DFT results

## amorphous In-Zn oxide (In:Zn = 2:1), In atom (with a share of the trapped electrons; neighbours O at 2.17, 2.22, 2.22, 2.25 and 2.64 Å; nearest metal In at 2.83 Å; 5.46 Å from the defect) at interstitial H (charge -1; as a hydroxyl; nearest metals Zn at 2.4 Å, In at 2.6 Å, In at 2.7 Å, Zn at 2.8 Å and In at 2.9 Å)
r2SCAN ΔSCF results
remark: not checked against measurements; a learned potential made the glass; it may ionize in a larger cell; metals trap two of the electrons, and in HSE06 such forms are almost never as stable as charge +1; includes a lasting rearrangement of the glass; without the cell's charged background, about 0.2 eV higher per unit of positive charge
In 3d chemical shift in binding energy, referenced to the average of all In sites in the defect-free film: -0.45 eV

## amorphous In2O3 (a-In2O3), In atom (with a share of the trapped electrons; neighbours O at 2.14, 2.17, 2.24 and 2.24 Å; nearest metal In at 3.09 Å; 1.69 Å from the defect) at an O vacancy (charge 0; the missing O was bonded to 4 In; nearest metals In at 1.7 Å, In at 2.0 Å, In at 2.3 Å, In at 2.7 Å and In at 3.4 Å)
LAK ΔSCF on r2SCAN geometries results
remark: not checked against measurements; a learned potential made the glass
In 3d chemical shift in binding energy, referenced to the average of all In sites in the defect-free film: -0.20 eV

## amorphous In-Ga-Zn-O (In:Ga:Zn = 2:1:3), In atom (with a share of the trapped electrons; neighbours O at 2.10, 2.17 and 2.28 Å; nearest metal Ga at 2.66 Å; 1.72 Å from the defect) at an O vacancy with one H 3.6 Å away (charge -1; as H on metal; the missing O was bonded to 1 In, 2 Ga and 1 Zn; the metals nearest to the vacant site are Ga at 1.3 Å, In at 1.7 Å, Zn at 2.7 Å, Ga at 3.1 Å and Zn at 3.3 Å)
r2SCAN ΔSCF results
remark: not checked against measurements; a learned potential made the glass; metals trap two of the electrons, and in HSE06 such forms are almost never as stable as charge +1; without the cell's charged background, about 0.2 eV higher per unit of positive charge
In 3d chemical shift in binding energy, referenced to the average of all In sites in the defect-free film: -0.10 eV

## monoclinic HfO2, In_Hf–Mg_Hf complex, charge -1, atom: In with 6 O at 2.09 to 2.32 Å, part of the defect
r2SCAN ΔSCF results
remark: such values missed their lab check, which had only other elements
In 3d core-level binding energy shift relative to substitutional In on the Hf site in charge state -1: 0.27 eV
initial-state contribution to the In 3d core-level shift relative to substitutional In on the Hf site in charge state -1: 0.30 eV
final-state contribution to the In 3d core-level shift relative to In on the Hf site in charge state -1: -0.03 eV

## amorphous In-Ga-Zn oxide (In:Ga:Zn = 3:1:1), In atom (with a share of the trapped electrons; neighbours O at 2.13, 2.19, 2.21 and 2.24 Å; nearest metal In at 2.80 Å; 3.03 Å from the defect) at interstitial H (charge -1; as a hydroxyl; nearest metals Zn at 2.3 Å, In at 2.4 Å, In at 2.5 Å, In at 3.0 Å and In at 3.2 Å)
r2SCAN ΔSCF results
remark: not checked against measurements; a learned potential made the glass; it may ionize in a larger cell; metals trap two of the electrons, and in HSE06 such forms are almost never as stable as charge +1; without the cell's charged background, about 0.2 eV higher per unit of positive charge
In 3d chemical shift in binding energy, referenced to the average of all In sites in the defect-free film: -0.06 eV

## amorphous In-Ga-Zn oxide (In:Ga:Zn = 3:2:1), In atom (neighbours O at 2.10, 2.11, 2.22, 2.35, 2.40, 2.45 and 2.62 Å; nearest metal Ga at 3.13 Å), defect-free, quenched sample 4
HSE06 ΔSCF on r2SCAN geometries results
remark: not checked against measurements; a learned potential made the glass
In 3d chemical shift in binding energy, referenced to the average of all In sites in the defect-free film: 0.21 eV

## amorphous In-Zn-O with In:Zn = 1:2, In atom (neighbours O at 2.07, 2.16, 2.18, 2.21, 2.44 and 2.47 Å; nearest metal Zn at 3.05 Å), melt-quench model no. 3, without defects
LAK ΔSCF on r2SCAN geometries results
remark: not checked against measurements; a learned potential made the glass
In 3d chemical shift in binding energy, referenced to the average of all In sites in the defect-free film: 0.09 eV

## amorphous In-Ga-O with In:Ga = 3:1, In atom (neighbours O at 2.05, 2.15, 2.21, 2.25 and 2.32 Å; H at 1.94 Å; nearest metal In at 3.01 Å; 1.94 Å from the defect) at an O vacancy holding one H (charge +1; as H on metal; the missing O was bonded to 4 In; nearest metals In at 2.2 Å, In at 2.4 Å, In at 2.6 Å, In at 2.7 Å and Ga at 2.9 Å)
r2SCAN ΔSCF results
remark: not checked against measurements; a learned potential made the glass; without the cell's charged background, about 0.2 eV higher per unit of positive charge
In 3d chemical shift in binding energy, referenced to the average of all In sites in the defect-free film: -0.06 eV

## α-SnO (space group P4/nmm), In on Sn's site next to a vacancy of O, charge +1, atom: In with 3 O at 2.28 to 2.41 Å, part of the defect
HSE06 ΔSCF on r2SCAN geometries results
remark: such values missed their lab check, which had only other elements
In 3d core-level binding energy shift relative to substitutional In on the Sn site in charge state -1: 0.58 eV

## amorphous InGaZnO4 (a-InGaZnO4), In atom (neighbours O at 2.12, 2.12, 2.14 and 2.16 Å; H at 1.80 Å; nearest metal Zn at 2.98 Å; 1.8 Å from the defect) at interstitial H (charge -1; as H on metal; nearest metals In at 1.8 Å, In at 2.2 Å, Zn at 2.4 Å, Ga at 3.1 Å and Ga at 3.3 Å)
r2SCAN ΔSCF results
remark: not checked against measurements; a learned potential made the glass; usually not the lowest form at this charge; includes a lasting rearrangement of the glass; without the cell's charged background, about 0.2 eV higher per unit of positive charge
In 3d chemical shift in binding energy, referenced to the average of all In sites in the defect-free film: 0.06 eV

## amorphous In-Ga oxide (In:Ga = 1:2), In atom (neighbours O at 2.08, 2.19, 2.19, 2.21, 2.27 and 2.47 Å; nearest metal Ga at 3.12 Å; 3.1 Å from the defect) at interstitial H (charge +1; as a hydroxyl; nearest metals Ga at 2.4 Å, In at 2.6 Å, In at 2.7 Å, In at 2.9 Å and Ga at 3.1 Å)
r2SCAN ΔSCF results
remark: not checked against measurements; a learned potential made the glass; without the cell's charged background, about 0.2 eV higher per unit of positive charge
In 3d chemical shift in binding energy, referenced to the average of all In sites in the defect-free film: 0.24 eV

## bilayer of a-SiO2 on top of a-InGaZnO4, In atom (bonded to 5 O at 1.98 to 2.42 Å; 4.8 Å from the defect's centre; 0.6 Å into the amorphous SiO2 from the interface) at an O vacancy with added S (charge +6; 2.8 Å into the amorphous InGaZnO4 from the interface) in a stack
HSE06 ΔSCF results
remark: atoms' shifts narrowly missed their lab check; one small model of the interface; includes a wider rearrangement of the stack; an unsure alignment; atoms move off their sites; the passivant doesn't stay bonded at the defect; includes this model's interface dipole
In 3d CLS vs. mean BE inside defect-free a-InGaZnO4: 1.37 eV

## amorphous In-Ga oxide (In:Ga = 2:1), In atom (with a share of the trapped electrons; neighbours O at 2.13, 2.17, 2.24 and 2.40 Å; nearest metal Ga at 2.99 Å; 4.08 Å from the defect) at interstitial H (charge -1; as a hydroxyl; nearest metals In at 2.4 Å, In at 2.5 Å, In at 2.5 Å, In at 2.9 Å and Ga at 3.2 Å)
r2SCAN ΔSCF results
remark: not checked against measurements; a learned potential made the glass; it may ionize in a larger cell; metals trap two of the electrons, and in HSE06 such forms are almost never as stable as charge +1; includes a lasting rearrangement of the glass; without the cell's charged background, about 0.2 eV higher per unit of positive charge
In 3d chemical shift in binding energy, referenced to the average of all In sites in the defect-free film: -0.85 eV

## amorphous In-Ga-Zn-O (In:Ga:Zn = 4:1:1), In atom (neighbours O at 2.04, 2.04, 2.07, 2.33 and 2.48 Å; nearest metal In at 3.25 Å; 2.59 Å from the defect) at an O vacancy (charge +2; the missing O was bonded to 4 In; nearest metals In at 2.0 Å, In at 2.6 Å, In at 2.6 Å, In at 2.7 Å and In at 3.6 Å)
LAK ΔSCF on r2SCAN geometries results
remark: not checked against measurements; a learned potential made the glass; includes a lasting rearrangement of the glass; without the cell's charged background, about 0.2 eV higher per unit of positive charge
In 3d chemical shift in binding energy, referenced to the average of all In sites in the defect-free film: 0.45 eV

## amorphous In-Ga oxide (In:Ga = 1:1), In atom (with a share of the trapped electrons; neighbours O at 2.20, 2.27, 2.37 and 2.40 Å; nearest metal Ga at 3.19 Å; 1.95 Å from the defect) at an O vacancy (charge 0; the missing O was bonded to 2 In and 2 Ga; nearest metals In at 2.0 Å, Ga at 2.0 Å, Ga at 2.4 Å, In at 2.9 Å and In at 3.4 Å)
r2SCAN ΔSCF results
remark: not checked against measurements; a learned potential made the glass
In 3d chemical shift in binding energy, referenced to the average of all In sites in the defect-free film: -0.54 eV

## amorphous In-Ga-Zn-O (In:Ga:Zn = 2:3:1), In atom (with a share of the trapped electrons; neighbours O at 2.16, 2.16, 2.26 and 2.54 Å; nearest metal Ga at 2.67 Å; 1.78 Å from the defect) at an O vacancy holding one H (charge -1; as H on metal; the missing O was bonded to 1 In and 2 Ga; nearest metals In at 1.8 Å, Ga at 1.8 Å, Ga at 2.4 Å, Zn at 2.8 Å and In at 2.9 Å)
LAK ΔSCF on r2SCAN geometries results
remark: not checked against measurements; a learned potential made the glass; metals trap two of the electrons, and in HSE06 such forms are almost never as stable as charge +1; without the cell's charged background, about 0.2 eV higher per unit of positive charge
In 3d chemical shift in binding energy, referenced to the average of all In sites in the defect-free film: 0.12 eV

## amorphous In-Ga-Zn-O (In:Ga:Zn = 5:1:3), metal atom (of those within 4 Å) whose 1s level changes most at interstitial H (charge +1)
r2SCAN ΔSCF results
remark: not checked against measurements; a learned potential made the glass; without the cell's charged background, about 0.2 eV higher per unit of positive charge; some sites aren't minima in HSE06; some sites include a lasting rearrangement of the glass
In 3d XPS binding-energy shift from the element's average in the defect-free film (mean over 14 In-occupied sites): 0.23 eV
In 3d CLS (min. of 14 In sites, site BE minus average In BE in the defect-free film): -0.20 eV
highest indium 3d binding-energy shift among the 14 sites occupied by indium, with that element's mean in the defect-free film taken as zero: 0.78 eV
In 3d core-level shift (CLS) averaged over the 9 sites with 5 O as bonded neighbours and referenced to the mean In binding energy in the defect-free film: 0.27 eV
In 3d core-level shift (CLS) averaged over the 5 sites with 6 O as bonded neighbours and referenced to the mean In binding energy in the defect-free film: 0.16 eV
Zn 2p XPS binding-energy shift from the element's average in the defect-free film (mean over 8 Zn-occupied sites): 0.14 eV

## amorphous In-Zn-O with In:Zn = 5:1, In atom (with a share of the trapped electrons; neighbours O at 2.04, 2.09 and 2.11 Å; nearest metal In at 2.88 Å; 1.65 Å from the defect) at an O vacancy (charge 0; the missing O was bonded to 3 In; nearest metals In at 1.6 Å, In at 1.7 Å, In at 2.0 Å and In at 3.8 Å)
LAK ΔSCF on r2SCAN geometries results
remark: not checked against measurements; a learned potential made the glass
In 3d chemical shift in binding energy, referenced to the average of all In sites in the defect-free film: -0.12 eV

## bilayer of a-Al2O3 on top of a-InGa3Zn2O8, In atom (bonded to 7 O at 2.19 to 2.47 Å; bonded to the added O; 5.4 Å into the amorphous InGa3Zn2O8 from the other interface) at interstitial O (charge -2; 6.5 Å into the amorphous InGa3Zn2O8 from the interface) in a stack
HSE06 ΔSCF results
remark: atoms' shifts narrowly missed their lab check; one small model of the interface; includes a wider rearrangement of the stack; atoms move off their sites
In 3d BE shift vs. the same atom without the defect: -0.46 eV

## amorphous In-Ga-Zn-O (In:Ga:Zn = 1:4:1), In atom (with a share of the trapped electrons; neighbours O at 2.23, 2.33, 2.41 and 2.53 Å; nearest metal Ga at 3.05 Å; 3.9 Å from the defect) at interstitial H (charge -1; as a hydroxyl; nearest metals Ga at 2.3 Å, Ga at 2.5 Å, Ga at 2.5 Å, Ga at 2.6 Å and Ga at 2.7 Å)
r2SCAN ΔSCF results
remark: not checked against measurements; a learned potential made the glass; it may ionize in a larger cell; metals trap two of the electrons, and in HSE06 such forms are almost never as stable as charge +1; without the cell's charged background, about 0.2 eV higher per unit of positive charge
In 3d chemical shift in binding energy, referenced to the average of all In sites in the defect-free film: -0.75 eV

## amorphous In-Ga-Zn oxide (In:Ga:Zn = 10:1:1), In atom (neighbours O at 2.11, 2.14, 2.15, 2.25 and 2.31 Å; H at 1.87 Å; nearest metal In at 2.95 Å; 1.87 Å from the defect) at interstitial H (charge -1; as H on metal; nearest metals In at 1.9 Å, In at 2.2 Å, Ga at 2.9 Å, Zn at 2.9 Å and In at 3.1 Å)
LAK ΔSCF on r2SCAN geometries results
remark: not checked against measurements; a learned potential made the glass; usually not the lowest form at this charge; without the cell's charged background, about 0.2 eV higher per unit of positive charge
In 3d chemical shift in binding energy, referenced to the average of all In sites in the defect-free film: 0.01 eV

## amorphous In-Ga-Zn-O (In:Ga:Zn = 3:1:2), In atom (neighbours O at 2.10, 2.14, 2.17, 2.25 and 2.33 Å; H at 1.90 Å; nearest metal In at 3.05 Å; 1.9 Å from the defect) at interstitial H (charge -1; as H on metal; nearest metals In at 1.9 Å, In at 2.0 Å, Zn at 2.3 Å, Zn at 2.8 Å and In at 3.2 Å)
LAK ΔSCF on r2SCAN geometries results
remark: not checked against measurements; a learned potential made the glass; usually not the lowest form at this charge; without the cell's charged background, about 0.2 eV higher per unit of positive charge
In 3d chemical shift in binding energy, referenced to the average of all In sites in the defect-free film: -0.02 eV

## amorphous In-Ga-Zn-O (In:Ga:Zn = 2:1:2), In atom (with a share of the trapped electrons; neighbours O at 2.15, 2.19, 2.20 and 2.57 Å; nearest metal In at 2.93 Å; 1.46 Å from the defect) at an O vacancy (charge 0; the missing O was bonded to 2 In and 1 Ga; nearest metals In at 1.5 Å, In at 2.0 Å, Ga at 2.1 Å, Ga at 3.2 Å and Zn at 3.4 Å)
HSE06 ΔSCF on r2SCAN geometries results
remark: not checked against measurements; a learned potential made the glass
In 3d chemical shift in binding energy, referenced to the average of all In sites in the defect-free film: -0.30 eV

## bilayer of a-HfO2 on top of a-InGaZnO4, In atom (bonded to 4 O at 2.16 to 2.34 Å and 1 Ga at 2.77 Å; 1.9 Å from the defect's centre; 6.3 Å into the amorphous InGaZnO4 from the other interface) at an O vacancy (charge 0; 6.3 Å into the amorphous InGaZnO4 from the interface) in a stack
r2SCAN ΔSCF on HSE06 geometries results
remark: atoms' shifts narrowly missed their lab check; one small model of the interface; includes a wider rearrangement of the stack
In 3d BE shift vs. the same atom without the defect: -0.07 eV